DFT results

* Pb₂Pt(100) surface (space group I4/mcm): DFT (r2SCAN) surface energy 0.35 J/m2
* CuPdS₂ (space group Pmna): DFT (r2SCAN) volume 18.3 Å³/atom
* La₃MgO (space group Pm-3m): r2SCAN+rVV10 bulk modulus 60 GPa
* YZr₅ (space group P-62m): DFT (r2SCAN) volume 24.7 Å³/atom
* Al₄Fe₃Mn (space group I4/mmm): DFT (r2SCAN) root-mean-square Fermi velocity 3.53 10⁵ m/s, plasma frequency along a 3.38 eV, plasma frequency along b 3.38 eV, plasma frequency along c 3.25 eV
* FeLu₈O₃₂Y₇ (space group Cm): hybrid DFT (HSE06) calculated band gap 3.77 eV
* Mg₁₆P₃₂SiSn₁₅ (space group I-4): r2SCANh calculated band gap 2.36 eV
* CuAuSn (space group I4/mmm): DFT (r2SCAN) density 11.62 g/cm³, energy above competing phases 24 meV/atom, cohesive energy 3.59 eV/atom, states at Fermi level 0.29 per eV per atom